{"formula": "Zr2Co", "sg": "I4/mmm", "xc": "DFT-PBEsol", "C12 [GPa]": 100.7, "C13 [GPa]": 94.93, "C33 [GPa]": 170.4, "C44 [GPa]": 43.17, "maximum site-projected spin moment [Bohr magnetons]": 0.529, "Poisson's ratio (Voigt–Reuss–Hill average)": 0.348}
{"formula": "HgBa4", "sg": "I4/m, no. 87", "xc": "AM05", "D(E) averaged from about 0.2 eV below to about 0.2 eV above EF [states/eV per atom]": 1.276}